DFT results

DFT-r2SCAN gives oxygen interstitial (O_i) in a-In-Ga-Zn-O with In:Ga:Zn = 3:1:2 (charge -1, with O bonded to Ga at 1.80 Å, Zn at 1.97 Å, In at 2.14 Å) (remark: a learned potential made the glass) a net Bader charge of that oxygen atom of -1.28 e.